First-principles data

1. Nb5Sb4 (I4/m), structure optimized with r2SCAN: r2SCAN with spin–orbit coupling product ρλ of resistivity and mean free path (constant mean free path, along a) 30.4 ×10⁻¹⁶ Ω m², product ρλ of resistivity and mean free path (constant mean free path, along c) 20.8 ×10⁻¹⁶ Ω m², product ρλ of resistivity and mean free path (constant mean free path, from the conductivity's mean over directions) 26.4 ×10⁻¹⁶ Ω m²
2. Si(100)-(2×1):H with one H per dimer atom, reaction Si-H* + Ru(cymene)(chd) → Si-Ru(cymene)(chd·H)* (Ru(cymene)(chd) = (1,3-cyclohexadiene)(p-cymene)ruthenium), 1.18 nm² supercell, gas pressure 10 Pa: transition-state theory on HSE06-D3(BJ)//r2SCAN+rVV10 (remark: r2SCAN+rVV10 missed its lab check on sticking probabilities; a lower path may exist; crowded by its periodic images; the saddle covers only part of the step; with estimated vibrations) Arrhenius activation energy of the reaction from the adsorbed state (250 °C) 1.61 eV, log10 of the rate constant of the reaction from the adsorbed state in s⁻¹ (250 °C) -2.2, log10 of the forward rate per site in s⁻¹, ignoring the reverse reaction (250 °C) -8.4